Calculated properties

Compound  Space group  System  Method  Remark  Result
Lu2NiSn6  Cmmm  -  DFT (r2SCAN)  -  shear modulus 43 GPa; Young's modulus 107 GPa
CoMnSiO4  Pnma  -  r²SCAN+U  -  density 4.38 g/cm³; energy above competing phases -19 meV/atom
LiNbO3-type ZnTiO3  R3c  -  DFT (r2SCAN)  -  net magnetic moment 0.00 μB/atom
Ac2SiF2  P-3m1  -  r²SCAN+rVV10  -  formation energy -2.68 eV/atom
HfTi3PtB7  P-3m1  -  DFT (r2SCAN)  -  density 8.38 g/cm³; energy above competing phases 77 meV/atom; cohesive energy 6.83 eV/atom; states at Fermi level 0.13 per eV per atom
BaPtGe  P213  -  DFT (r2SCAN)  -  net magnetic moment 0.00 μB/atom
MgIn2  I4/mmm  (103) surface plane  r²SCAN+rVV10  -  surface energy 0.58 J/m2
Ac3Pd4H12  Im-3m  -  DFT (r2SCAN)  -  bulk modulus 90 GPa
Ba2O(O2)  I41/amd  -  the study of doping limits (r²SCAN, against HSE06's band edges)  -  p-type doping limit above the valence-band top 0.32 eV; n-type doping limit below the conduction-band bottom 1.74 eV
Ta8W11SnBi  P4mm  -  DFT (r2SCAN)  -  net magnetic moment 0.00 μB/atom
BaZn(O2)2  I-42d  -  DFT (r2SCAN)  -  net magnetic moment 0.00 μB/atom
CuZnP  F-43m  -  DFT (PBEsol)  -  density 6.08 g/cm³; energy above competing phases 74 meV/atom; states at Fermi level 0.05 per eV per atom
Li2YSiN3  C2/m  -  DFT (r2SCAN)  -  volume 11.2 Å³/atom
Fe(SCN)2  C2/m  -  r²SCAN+rVV10  -  bulk modulus 26 GPa
CaLaNi4  F-43m  interstitial H  DFT (r2SCAN)  -  binding energy of one added H atom 0.37 eV; volume that one added H atom takes up 5.6 Å³; change of the cell's net moment with one H atom added 0.00 μB
Zn3V2O8  P21/c  -  DFT (r2SCAN)  -  net magnetic moment 0.00 μB/atom
Mo2Se3S  R3m  (10-17) surface plane  DFT (r2SCAN)  may be polar  surface energy 0.57 J/m2
Rb2CaSbO3F3  R3m  -  hybrid DFT (HSE06)  -  calculated band gap 4.58 eV
D019 Ti3Ga  -  -  DFT (r2SCAN)  -  density 5.48 g/cm³; energy above competing phases 0 meV/atom; states at Fermi level 0.60 per eV per atom
SmNiSb2  P4/nmm  -  DFT (r2SCAN)  -  density 8.16 g/cm³; energy above competing phases 50 meV/atom; states at Fermi level 0.59 per eV per atom
InAl4N5  P21  -  DFT (r2SCAN)  -  shear modulus 114 GPa; Young's modulus 286 GPa
W2Mn2SiB4  Immm  -  DFT (r2SCAN)  -  volume 9.7 Å³/atom
Na3TaO4  Pmn21  -  DFT (r2SCAN)  -  net magnetic moment 0.00 μB/atom
Cs3SeS4  C2/m  -  r²SCAN+rVV10  -  formation energy -0.88 eV/atom